NiRu<sub>2</sub> [P-3m1, No. 164] was studied in DFT-LDA, where its energy of formation equals 0.2 eV/atom.
SnZrSi2O8 [P3m1] was studied in MACE-MPA-0+D3(BJ) (machine-learned potential), where its energy of formation equals -2.5 eV/atom.
NbMoS4 [Cm] was studied in DFT-LDA (remark: doubtful: it includes the strain energy of another functional's geometry), where its energy of formation equals -1.1 eV/atom.
Within GGA-PBEsol, CdB<sub>4</sub>Ge [Pmmm, No. 47] is found to have an energy of formation of 0.5 eV/atom.
Within GGA-PBE, Zr<sub>2</sub>Nb<sub>2</sub>WRe [C2/m, No. 12] is found to have an energy of formation of -0.2 eV/atom.
Zr<sub>5</sub>CoSb<sub>3</sub> [P6<sub>3</sub>/mcm, No. 193] was studied in GGA-PBE, where its energy of formation equals -0.7 eV/atom.
Nb<sub>4</sub>CS<sub>3</sub> [P3m1, No. 156] was studied in GGA-PBE (remark: doubtful: it includes the strain energy of another functional's geometry), where its energy of formation equals -0.8 eV/atom.
Zr<sub>2</sub>S<sub>3</sub>Se [P3m1, No. 156] was studied in rSCAN (remark: doubtful: it includes the strain energy of another functional's geometry), where its energy of formation equals -1.7 eV/atom.
Within GGA-PBE, MgPd<sub>3</sub> [Cmmm, No. 65] is found to have an energy of formation of -0.5 eV/atom.
Mg<sub>2</sub>ZrTiO<sub>6</sub> [Fm-3m, No. 225] was studied in SevenNet-l3i5 (machine-learned potential), where its energy of formation equals -2.5 eV/atom.
Within GGA-PBE, MgZnO<sub>2</sub> [P3m1, No. 156] (P3m1-ordered, unlike-pair fraction 33%) is found to have an energy of formation of -2.1 eV/atom.
In4TeSeS2 [P3m1] was studied in PBE+D3(BJ), where its energy of formation equals -0.5 eV/atom.
Within GGA-PBEsol, LaPd2Si [R-3m] is found to have an energy of formation of -0.8 eV/atom.
Within DFT-LDA, NbMoSi<sub>4</sub> [Cmme, No. 67] (remark: doubtful: it includes the strain energy of another functional's geometry) is found to have an energy of formation of -0.5 eV/atom.
Within MACE-MPA-0 (machine-learned potential), NbWCo<sub>4</sub> [F-43m, No. 216] is found to have an energy of formation of -0.1 eV/atom.
Within GGA-PBE, HfMoO5 [C2] (remark: doubtful: it includes the strain energy of another functional's geometry) is found to have an energy of formation of -2.5 eV/atom.